First-principles data

r2SCAN gives Cu3Ge(213) [I4/mmm] an E_vac − EF of 4.6 eV. When Cu3Ge (Pmmn) is measured, the work function is 4.47 eV (epitaxial film on sapphire, average value, Kelvin probe force microscopy). r2SCAN gives U2Fe2C3(001) [C2/m] an E_vac − EF of 3.5 eV. PBEsol predicts that BaHg5(10-10) [P6/mmm] has an E_vac − EF of 4.0 eV. r2SCAN gives TaC(10-10) [P6_3/mmc] an E_vac − EF of 3.9 eV. Experiment gives TaC (Fm-3m) a work function of 3.7 eV (vacuum work function). r2SCAN gives ScHf2ZrOs4(112) [I4/mmm] an E_vac − EF of 3.3 eV. r2SCAN gives C15 HfCo2(211) an E_vac − EF of 4.1 eV. r2SCAN gives Cr2B5(10-13) [P-3m1] an E_vac − EF of 4.8 eV. r2SCAN predicts that Mn3RhPd2(11-2) [C2/m] has an E_vac − EF of 4.5 eV. r2SCAN predicts that La4ThPo5(110) [I4/m] has an E_vac − EF of 2.7 eV. r2SCAN gives IrAlSi6(01-15) [R-3m] an E_vac − EF of 4.7 eV. r2SCAN gives YReB2(011) [Pnma] an E_vac − EF of 2.3 eV. r2SCAN predicts that ordered TiSe0.5S1.5(0001) [P-3m1] has an E_vac − EF of 5.8 eV. r2SCAN predicts that the (103) surface of PrNi5P2 [Immm] (no spin) has an E_vac − EF of 4.2 eV. r2SCAN gives Bi3O3S(0001) [P-31m] an E_vac − EF of 3.7 eV. r2SCAN+rVV10 predicts that ZrPt3(10-10) [P6_3/mmc] has an E_vac − EF of 5.3 eV. r2SCAN gives LuHfB4(10-12) [P6/mmm] an E_vac − EF of 3.8 eV.